{"compound": "zirconium titanium nitride Zr2TiN", "space_group": "#71", "method": "DFT-PBEsol", "formation energy [eV per atom]": -1.04}
{"compound": "Al3Ga2P3Se3", "space_group": "Pmm2", "method": "MACE-MPA-0 (machine-learned potential)", "volume [Å³ per atom]": 22.9}